intermetallic ScPd3Al2 [P4/mmm] was studied in DFT-r2SCAN, where its resistivity × MFP, worst axis equals 21.1 ×10⁻¹⁶ Ω m². intermetallic Sc2Mg5Al [Amm2] was studied in DFT-r2SCAN, where its N(EF) equals 0.58 per eV per atom.